Sn substituting for Al (site 3 of 4) in Ca3YAl8 (space group P3m1) (1 in 24) was studied in TASK, where its density of states within about 0.4 eV of the Fermi level equals 0.441 states/eV per atom.
Within HSE06, a beryllium substitutional on nickel (14-fold site) in dinickel germanide (Ni2Ge) (space group P6_3/mmc) (site fraction 1/24) is found to have a substitution energy of -0.1 eV.
La3Pt2 (space group R-3) was studied in optB88-vdW, where its density of states within about 0.4 eV of the Fermi level equals 0.936 states/eV per atom.
Within SCAN+rVV10, the (101) face of BaAlSiF (space group P4/nmm) (slab thickness = 11.5 Å) (remark: doubtful: it includes the strain energy of another functional's geometry) is found to have a surface energy of 0.8 J/m2.